Simulation summary

According to rev-vdW-DF2, Ge2Si (space group I-4m2) (+2% biaxial strain in the (110) plane, other dimensions held) has a lowest optical-branch frequency at the BZ center (negative for an imaginary mode) of 79.55 cm⁻¹.
According to RPBE, monoclinic ordered NiGe0.5Si0.5 (space group P21/m) (pressurized to 2 GPa) has a calculated energy band gap of 0.00 eV.
According to PBE, tetragonal BaNiAuGa2 (space group P4/nmm) has a unit cell dimension a of 4.491 Å and a unit cell dimension c of 10.72 Å.
At the SCAN level, K3SbTe4 (space group I-43m) shows an atomic volume of 38.7 A^3/atom.
According to HSE06@PBE, tetragonal BaAl2ZrO6 (space group P4/mmm) has a calculated energy band gap of 3.60 eV.
According to PET-OMat-S+D3(BJ) (machine-learned potential), trigonal ordered Mg0.5Zn0.5Se (space group P3m1) (remark: without LO-TO splitting) has a top zone-centre optical mode of 297 cm⁻¹.
According to PBEsol, tetragonal Sr2ZrRuO6 (space group I4/m) (uniaxial strain ∥ [100]: +2.4%) has a net magnetization of 0.20 Bohr magnetons per atom.
According to rev-vdW-DF2, rhombohedral CdTiCl6 (space group R-3m) (remark: doubtful) has an average electron effective mass of 2.87 mₑ.
At the rev-vdW-DF2 level, trigonal ordered AgGaSe1.5Te0.5 (space group P3m1) shows an atomic volume of 26.9 A^3/atom.
According to PBE0+D3(BJ), orthorhombic MgHfTiO5 (space group Amm2) has a calculated energy band gap of 5.58 eV.
At the r2SCAN level, rhombohedral ordered Mg0.5Cd0.5Sn0.5Ge0.5O3 (space group R3) (uniaxial strain ∥ [1-100]: -2%) shows an average electron effective mass of 0.26 mₑ.
At the SevenNet-l3i5 (machine-learned potential) level, orthorhombic SbB2N3 (space group Cmc21) shows an incompressibility of 70 GPa.